DFT results

At the hybrid DFT (HSE06) level, SrHSeBr in #12 shows a computed VBM–CBM gap of 4.23 eV.